Computed values

[detailed balance with unit sticking on rev-vdW-DF2] adsorbed Si2H6 on the silicon-terminated (210) surface of HfSi (indexed with b < c < a) (remark: this method missed its lab check on binding energies; an adsorbate has partly split): log10 of the desorption rate constant in s⁻¹ at 200 °C = -3.6, log10 of the desorption rate constant in s⁻¹ at 300 °C = 0.1, log10 of the desorption rate constant in s⁻¹ at 400 °C = 2.7
[r2SCAN-D4//ωB97X-D3(BJ)] gas-phase dissociative electron attachment e⁻ + V(OH)(OEt)3 → V(OEt)3⁻ + OH (remark: not checked against measurements): 0 K thermochemical limit for the reaction = 3.61 eV